Ta(100) [Im-3m]/Mg3NF3(100) [Pm-3m] interface; r2SCAN+rVV10 with HSE06 band edges (remark: this method failed a lab check: a barrier's change between two metals on one substrate); electron injection barrier 1.51 eV; hole injection barrier 3.97 eV
AlGaSb2(110) contacted by V3Rh; r2SCAN; areal energy density of the interface 0.51 J/m²
a-Al0.7B0.3O1.5/4H-SiC gate stack; dielectric-dependent PBE0 (remark: a learned potential made the glass); theoretical energy gap of the insulator 8.161 eV
Sn_Si at the 7-fold CoSi2/Si(001) interface, 1.69 × 10¹⁴ atoms per square centimeter; r2SCAN (remark: a lone dopant may differ; an idealized interface; this method failed its lab check); n-type SBH 0.47 eV; hole barrier height 0.30 eV
P63/mmc Zr(0001) on R-3m Bi2GeTe4(0001); r2SCAN+rVV10 (remark: this method failed a lab check: work of separation); work of separation 2.08 J/m²
Pd5B2(100) [C2/c] on ZrSe3(001) [P21/m]; r2SCAN+rVV10; shortest nearest-neighbour distance across the interface 2.46 angstrom; interfacial dipole -0.76 eV
AlAs(110) contacted by In; r2SCAN with HSE06 band edges (remark: this method failed a lab check: a barrier's change between two contacts on one III–V crystal; this method failed a lab check: a barrier's change between two nitrides or other such compounds on Si or Ge); electron injection barrier 1.15 eV; hole injection barrier 0.85 eV
W2C(101) [Pbcn] on WSi2(101) [I4/mmm]; r2SCAN+rVV10; work of separation 3.74 J/m²; shortest nearest-neighbour distance across the interface 1.99 angstrom; contact potential difference V_CPD -0.59 eV
Zr3Te(110) [I-4]/Ba4Sb2O(001) [I4/mmm] interface; r2SCAN+rVV10 with HSE06 band edges (remark: this method failed a lab check: a barrier's change between two metals on one substrate); electron injection barrier 0.07 eV; hole injection barrier 0.89 eV
Pt(100)/1L-h-BN contact; r2SCAN+rVV10 with HSE06 band edges; electron injection barrier 3.824 eV; hole injection barrier 1.797 eV
graphite/1L-GaS contact; r2SCAN+rVV10 with HSE06 band edges (remark: this method failed a lab check: a barrier's change between two contacts, against spectra); electron injection barrier 1.003 eV; hole injection barrier 2.272 eV
MoO2(101) [P42/mnm]/Na3P(0001) [P63/mmc] interface; r2SCAN+rVV10 with HSE06 band edges (remark: this method failed a lab check: a barrier's change between two metals on one substrate); electron injection barrier -0.16 eV; hole injection barrier 1.31 eV
P6/mmm YCo5(0001) on F-43m InP(111)B; r2SCAN+rVV10 (remark: this method failed a lab check: work of separation); work of separation 3.23 J/m²
Ta2GaC(0001) [P63/mmc] on ZrO2(111) [Fm-3m]; r2SCAN+rVV10; shortest nearest-neighbour distance across the interface 2.15 angstrom; interfacial dipole 1.19 eV
ZrB2(11-20) [P6/mmm] on Nb3Te4(10-10) [P63/m]; r2SCAN+rVV10; work of separation 2.55 J/m²; shortest nearest-neighbour distance across the interface 2.14 angstrom; contact potential difference V_CPD 0.32 eV
Si(110) contacted by Y3Si5, with segregated Ti; r2SCAN with HSE06 band edges (remark: this method failed its lab check); electron injection barrier 0.48 eV; hole injection barrier 0.64 eV
CoAl(110)/B-ended TaB2(0001); r2SCAN+rVV10; work of separation 3.72 J/m²; work of adhesion (capped at twice the metal surface energy) 3.72 J/m²; equilibrium contact angle 67 degrees; separation between the metal and substrate slabs 1.88 angstrom
VIr3(110) [Pm-3m] on CaTiO3(100) [Pnma]; r2SCAN+rVV10 (remark: this method failed a lab check: work of separation); work of separation 2.40 J/m²
CaWO4(001) [I41/a] on LaBO3(101) [Pnma]; r2SCAN+rVV10; work of separation 0.93 J/m²; shortest nearest-neighbour distance across the interface 2.43 angstrom; interfacial dipole 1.29 eV
Ru(0001) on SrSnO3(001) (orthorhombic perovskite structure); r2SCAN+rVV10 with HSE06 band edges (remark: the interface didn't stay intact); electron injection barrier 0.25 eV
junction between KNbO3 and La0.5Bi0.5Al0.25Sc0.75O3 on SrZr0.25Hf0.75O3(001); a dielectric-dependent hybrid+SOC; valence band offset ΔE_v (positive if lower in La0.5Bi0.5Al0.25Sc0.75O3) -0.264 eV; theoretical band gap of KNbO3 2.707 eV; theoretical band gap of La0.5Bi0.5Al0.25Sc0.75O3 4.258 eV
film of CsAuCl3(001) [I4/mmm] on B6O(01-12) [R-3m]; r2SCAN+rVV10 with HSE06 band edges; valence band offset ΔE_v (positive if lower in B6O) 0.44 eV; conduction band offset ΔE_c (positive if lower in B6O) -1.53 eV
Ir3Pb/a-HfO2 gate stack; r2SCAN with HSE06 band edges (remark: a learned potential made the glass; doubtful); hole injection barrier 3.495 eV
LaBi(100) [Fm-3m] on NaF(100) [Fm-3m]; r2SCAN+rVV10 (remark: this method failed a lab check: work of separation); work of separation 0.54 J/m²
W3Cd on amorphous HfSiO4; r2SCAN (remark: a learned potential made the glass); electrode work function (WF) after interface cleavage 3.981 eV; unrelaxed W_sep 0.911 J/m²
Ir3Sb/a-HfSiO4 gate stack; r2SCAN (remark: a learned potential made the glass; this method failed a lab check: effective work function on HfO₂); effective work function 5.033 eV
RuSb2(110) [Pnnm] on Dy2O3(110) [Ia-3]; r2SCAN+rVV10; work of separation 0.95 J/m²; shortest nearest-neighbour distance across the interface 2.08 angstrom; interfacial dipole 1.39 eV
BaMoO4(101) [I41/a] on LuTaO4(010) [P2/c]; r2SCAN+rVV10; work of separation 0.64 J/m²; shortest nearest-neighbour distance across the interface 2.21 angstrom; interfacial dipole -2.51 eV
GaP(110) contacted by NiB; r2SCAN with HSE06 band edges (remark: this method failed its lab check); electron injection barrier 1.27 eV; hole injection barrier 0.97 eV
ScPt3(100) [Pm-3m]/Cu2CdSiS4(010) [Pmn21] interface; r2SCAN+rVV10 with HSE06 band edges (remark: this method failed a lab check: a barrier's change between two metals on one substrate); electron injection barrier 0.53 eV; hole injection barrier 1.82 eV
Mo3Os on BeTe(001); r2SCAN; areal energy density of the interface 1.80 J/m²
AlN(10-10) contacted by α-FeSi2; r2SCAN with HSE06 band edges (remark: this method failed its lab check); electron injection barrier 2.21 eV; hole injection barrier 3.40 eV